{"compound": "complex of WH(O)Cl3 with Al(CH3)2Cl formed when WOCl4 and AlH(CH3)2 exchange ligands in the gas phase", "system": "singlet", "method": "PBE0-D3(BJ)//ωB97X-D3(BJ)", "remark": "not checked against measurements", "enthalpy change from the free reactants at 298 K [kJ mol⁻¹]": -162.7}
{"compound": "the reactant complex of the gas-phase oxidative addition Co(CO)3 + HI → CoHI(CO)3", "system": "doublet", "method": "PBE0-D3(BJ)//ωB97X-D3(BJ)", "remark": "not checked against measurements", "enthalpy change from the free reactants at 298 K [kJ mol⁻¹]": -38.9}
{"compound": "reactant adduct of the vapor-phase abstraction step Ga(CH3)3 + OH → Ga(CH2)(CH3)2 + H2O", "system": "doublet", "method": "ωB97M-V//ωB97X-D3(BJ)", "remark": "not checked against measurements", "enthalpy change from the free reactants at 298 K [kJ mol⁻¹]": -155.4}
{"compound": "the reactant complex of the gas-phase oxidative addition RhCp(CO) + SiH2Cl2 → Rh(SiH2Cl)CpCl(CO)", "system": "singlet", "method": "PW6B95-D3(BJ)//ωB97X-D3(BJ)", "remark": "not checked against measurements", "enthalpy change from the free reactants at 298 K [kJ mol⁻¹]": -72.1}
{"compound": "encounter complex for gas-phase conversion of Ta(CH3)3Cl2 and AlH3 into TaH(CH3)2Cl2 and AlH2(CH3) by ligand exchange", "system": "singlet", "method": "PW6B95-D3(BJ)//ωB97X-D3(BJ)", "remark": "not checked against measurements", "enthalpy change from the free reactants at 298 K [kJ mol⁻¹]": -89.7}
{"compound": "the reactant complex of the gas-phase protolysis HfCl4 + CH3OH → Hf(CH3O)Cl3 + HCl", "system": "singlet", "method": "r2SCAN-D4//ωB97X-D3(BJ)", "remark": "not checked against measurements", "enthalpy change from the free reactants at 298 K [kJ mol⁻¹]": -78.2}
{"compound": "an intermediate of the gas-phase ligand exchange Ni(CH2CHCH2)Cp + AlH3 → NiHCp + AlH2(CH2CHCH2)", "system": "singlet, with both the old and the new bonds", "method": "ωB97M-V//ωB97X-D3(BJ)", "remark": "not checked against measurements", "enthalpy change from the free reactants at 298 K [kJ mol⁻¹]": -89.1}
{"compound": "reactant complex of the gas-phase ligand exchange Ni(tmeda)Cl2 + SiH2Cl2 → NiH(tmeda)Cl + SiHCl3", "system": "triplet; tmeda: tetramethylethylenediamine", "method": "PW6B95-D3(BJ)//ωB97X-D3(BJ)", "remark": "not checked against measurements", "enthalpy change from the free reactants at 298 K [kJ mol⁻¹]": -28.4}
{"compound": "pre-reaction complex of the gas-phase protolysis RhCl(CO)2 + N2H4 → Rh(NH2NH)(CO)2 + HCl", "system": "singlet", "method": "PBE0-D3(BJ)//ωB97X-D3(BJ)", "remark": "not checked against measurements", "enthalpy change from the free reactants at 298 K [kJ mol⁻¹]": -157.6}
{"compound": "an intermediate of the gas-phase ligand exchange Ir(EtCp)(chd) + AlCl3 → Ir(chd)Cl + Al(EtCp)Cl2", "system": "singlet, with both the old and the new bonds; chd: 1,3-cyclohexadiene", "method": "PBE0-D3(BJ)//ωB97X-D3(BJ)", "remark": "not checked against measurements", "enthalpy change from the free reactants at 298 K [kJ mol⁻¹]": -14.8}
{"compound": "intermediate of the gas-phase ligand exchange Ir(acac)(CO)2 + Al(CH3)2Cl → IrCl(CO)2 + Al(acac)(CH3)2", "system": "singlet, with both the old and the new bonds; acac: acetylacetonate", "method": "PBE0-D3(BJ)//ωB97X-D3(BJ)", "remark": "not checked against measurements", "enthalpy change from the free reactants at 298 K [kJ mol⁻¹]": -78.5}
{"compound": "product complex for the gas-phase abstraction reaction MoF5 + CH3 → MoF4 + CH3F", "system": "triplet", "method": "PW6B95-D3(BJ)//ωB97X-D3(BJ)", "remark": "not checked against measurements", "enthalpy change from the free reactants at 298 K [kJ mol⁻¹]": -134.8}
{"compound": "reactant complex for gas-phase abstraction from SiH2Cl2 by atomic oxygen to give SiHCl2 and OH", "system": "triplet", "method": "r2SCAN-D4//ωB97X-D3(BJ)", "remark": "not checked against measurements", "enthalpy change from the free reactants at 298 K [kJ mol⁻¹]": -10.0}
{"compound": "the reactant complex of the gas-phase ligand exchange Rh(CH2CHCHCH2)Cp + AlCl3 → Rh(CH2CHCHCH2)Cl + AlCpCl2", "system": "singlet", "method": "PW6B95-D3(BJ)//ωB97X-D3(BJ)", "remark": "not checked against measurements", "enthalpy change from the free reactants at 298 K [kJ mol⁻¹]": -115.6}
{"compound": "ligand-transfer intermediate in the gas-phase reaction WCl6 + AlI3 → WCl5I + AlClI2", "system": "singlet, with both the old and the new bonds, off the path", "method": "ωB97M-V//ωB97X-D3(BJ)", "remark": "not checked against measurements", "enthalpy change from the free reactants at 298 K [kJ mol⁻¹]": 7.4}
{"compound": "reactant adduct of the vapor-phase abstraction step Al(C2H5)3 + OH → Al(C2H4)(C2H5)2 + H2O", "system": "doublet", "method": "ωB97M-V//ωB97X-D3(BJ)", "remark": "not checked against measurements", "enthalpy change from the free reactants at 298 K [kJ mol⁻¹]": -256.7}
{"compound": "entrance-channel complex of the gas-phase MoOCl4 + Si(OCH3)(OSiH3)3 → MoO(CH3O)Cl3 + SiCl(OSiH3)3 reaction", "system": "singlet; second reactant: a molecular model of a methoxy group; surface modeled: silica", "method": "PW6B95-D3(BJ)//ωB97X-D3(BJ)", "remark": "not checked against measurements", "enthalpy change from the free reactants at 298 K [kJ mol⁻¹]": -68.6}
{"compound": "reactant complex of the gas-phase protolysis MoO2Cl2 + (CH3)2NNH2 → MoO2(CH3N(CH3)NH)Cl + HCl", "system": "singlet", "method": "PW6B95-D3(BJ)//ωB97X-D3(BJ)", "remark": "not checked against measurements", "enthalpy change from the free reactants at 298 K [kJ mol⁻¹]": -84.1}
{"compound": "the reactant complex of the gas-phase reaction HfCp2Cl2 + SiH3NHSiH3 → Hf(N(SiH3)2)CpCl2 + CpH", "system": "singlet; second reactant: a molecular model of an imide bridge; surface modeled: silicon nitride", "method": "r2SCAN-D4//ωB97X-D3(BJ)", "remark": "not checked against measurements", "enthalpy change from the free reactants at 298 K [kJ mol⁻¹]": -25.4}
{"compound": "ligand-transfer intermediate in the gas-phase reaction MoF5 + Al(CH3)3 → Mo(CH3)F4 + Al(CH3)2F", "system": "doublet, with both the old and the new bonds, off the path", "method": "r2SCAN-D4//ωB97X-D3(BJ)", "remark": "not checked against measurements", "enthalpy change from the free reactants at 298 K [kJ mol⁻¹]": -138.4}
{"compound": "the reactant complex of the gas-phase reaction MoCl5 + Si(OH)(CH3)(OSiH3)2 → Mo(OSi(CH3)(OSiH3)2)Cl4 + HCl", "system": "doublet; second reactant: a molecular model of a silanol beside a methyl; surface modeled: a low-k organosilicate", "method": "ωB97M-V//ωB97X-D3(BJ)", "remark": "not checked against measurements", "enthalpy change from the free reactants at 298 K [kJ mol⁻¹]": -72.3}
{"compound": "the reactant complex of the gas-phase abstraction ZnCl2 + H → ZnCl + HCl", "system": "doublet", "method": "r2SCAN-D4//ωB97X-D3(BJ)", "remark": "not checked against measurements", "enthalpy change from the free reactants at 298 K [kJ mol⁻¹]": -25.6}
{"compound": "encounter complex for gas-phase conversion of CuI and SiH2Cl2 into CuCl and SiH2ClI by ligand exchange", "system": "singlet", "method": "PW6B95-D3(BJ)//ωB97X-D3(BJ)", "remark": "not checked against measurements", "enthalpy change from the free reactants at 298 K [kJ mol⁻¹]": -73.1}
{"compound": "gas-phase adduct of TaBr5 with Si2H6 preceding the silylation step that forms Ta(SiH3)Br4 and SiH3Br", "system": "singlet", "method": "PW6B95-D3(BJ)//ωB97X-D3(BJ)", "remark": "not checked against measurements", "enthalpy change from the free reactants at 298 K [kJ mol⁻¹]": -27.6}
{"compound": "the product complex of the gas-phase reaction MoOCl4 + Si(OSiH3)3 → MoOCl3 + SiCl(OSiH3)3", "system": "doublet; second reactant: a molecular model of an E′ centre, which is a threefold Si with an unpaired electron; surface modeled: silica", "method": "ωB97M-V//ωB97X-D3(BJ)", "remark": "not checked against measurements", "enthalpy change from the free reactants at 298 K [kJ mol⁻¹]": -384.3}
{"compound": "the reactant complex of the gas-phase ligand exchange Ni(CH2CHCH2)2 + Al(CH3)3 → Ni(CH2CHCH2)(CH3) + Al(CH2CHCH2)(CH3)2", "system": "singlet", "method": "PW6B95-D3(BJ)//ωB97X-D3(BJ)", "remark": "not checked against measurements", "enthalpy change from the free reactants at 298 K [kJ mol⁻¹]": -28.6}
{"compound": "reactant complex of the gas-phase reaction Ru(C2H5)Cp(CO) + Si(NH2)4 → RuH(NHSi(NH2)3)(C2H5)Cp(CO)", "system": "singlet; second reactant: a molecular model of an amino group; surface modeled: silicon nitride", "method": "PBE0-D3(BJ)//ωB97X-D3(BJ)", "remark": "not checked against measurements", "enthalpy change from the free reactants at 298 K [kJ mol⁻¹]": -59.1}
{"compound": "reactant complex of the gas-phase insertion Pt(CH3)3Cp + SiH2 → Pt(SiH2CH3)(CH3)2Cp", "system": "singlet", "method": "ωB97M-V//ωB97X-D3(BJ)", "remark": "not checked against measurements", "enthalpy change from the free reactants at 298 K [kJ mol⁻¹]": -21.4}
{"compound": "the reactant complex of the gas-phase protolysis Al(CH3)2Cl + N2H4 → Al(NH2NH)(CH3)2 + HCl", "system": "singlet", "method": "ωB97M-V//ωB97X-D3(BJ)", "remark": "not checked against measurements", "enthalpy change from the free reactants at 298 K [kJ mol⁻¹]": -121.5}
{"compound": "reactant complex of the gas-phase ligand exchange Pt(CH3)3Cp + BH3 → PtH(CH3)2Cp + BH2CH3", "system": "singlet", "method": "PBE0-D3(BJ)//ωB97X-D3(BJ)", "remark": "not checked against measurements", "enthalpy change from the free reactants at 298 K [kJ mol⁻¹]": -63.1}
{"compound": "reactant complex for gas-phase abstraction from RhCl3 by atomic hydrogen to give RhCl2 and HCl", "system": "doublet", "method": "PW6B95-D3(BJ)//ωB97X-D3(BJ)", "remark": "not checked against measurements; a ground state's spin is unsure", "enthalpy change from the free reactants at 298 K [kJ mol⁻¹]": -246.9}
{"compound": "product complex for the gas-phase abstraction reaction AlH(CH3)2 + O → Al(CH3)2 + OH", "system": "triplet", "method": "ωB97M-V//ωB97X-D3(BJ)", "remark": "not checked against measurements", "enthalpy change from the free reactants at 298 K [kJ mol⁻¹]": -272.5}